Simulation summary

Mn2Ni3Si (P63/mmc), Sn substituting for Si, 1 in 6; r²SCAN; substitutional energy 1.81 eV
monoclinic MgSr2TeO6 (#12), Cl on the O site (5-fold site), 1-in-24 replacement; r2SCAN+rVV10; total spin magnetic moment of the cell 1 μB; maximum spin magnetic moment on a single atom 0.147 μB
tetragonal Pd2CaGeSi (#107), (100)-oriented surface, 8.4 Å slab; HSEsol+SOC; workfunction 4.10 eV
orthorhombic NiCo3 (#59); MACE-MPA-0 (machine-learned potential); ΔE_f 0.00 eV per atom
orthorhombic Au2SrSiSe4 (#23), (100)-oriented surface, 13.1 Å slab; r²SCAN; average nearest-neighbor distance ⟨d_NN⟩ 2.434 Å; geometric slab thickness excluding atomic radii 13.52 Å; shortest interatomic contact 2.269 Å
V3NiO8 (C2), neutral H interstitial, 24-atom cell; r²SCAN; density of states within about 0.4 eV of the Fermi energy 0.295 states/eV per atom; spin polarisation near the Fermi level 0.03 %; total spin magnetic moment of the cell 4.912 μB; maximum spin magnetic moment on a single atom 1.447 μB
SnSSe, neutral Sn vacancy (next to 4 S and 2 Se) in a sheet, 24-atom supercell; HISS; E_vac − E_CBM 5.06 eV
monoclinic GaLaSe2 (#5), neutral antisite Se on the Ga sublattice, supercell size: 32 atoms, reference: pure elements; PBEsol; defect formation enthalpy ΔH_f 1.45 eV
monoclinic Si5CGe4 (#8), (010)-oriented surface, 3.7 Å slab; HSE06; calculated E_g 1.26 eV
orthorhombic Pd4InSb3 (#44), (010)-oriented surface, 16.8 Å slab; PBEsol; workfunction 4.78 eV
orthorhombic Rh5Ge2Si (#55), Ga on the Si site, 1-in-4 replacement; HSE06; density of states within about 0.4 eV of the Fermi energy 0.387 states/eV per atom
orthorhombic WNbSSe3 (#31), two-dimensional crystal, 4 layers thick; optB88-vdW; density of states within about 0.2 eV of the Fermi energy 0.459 states/eV per atom
trigonal VMg2I6 (#162), two-dimensional crystal, 2 layers thick; rVV10; cleavage energy 0.28 J/m^2
hexagonal Ga6Pt3NiLa (#187); PBEsol; θ_D from elastic constants 276.1 K
tetragonal NbRbCs2OF5 (#107), (100)-oriented surface, 6.6 Å slab; AM05 (remark: doubtful: it includes the strain energy of another functional's geometry); surface energy σ 0.28 J/m^2
stannite Cu2HgSnSe4 (I-42m), Pt substituting for Cu, 1 in 8; PET-OMat-S (machine-learned potential); substitutional energy 1.01 eV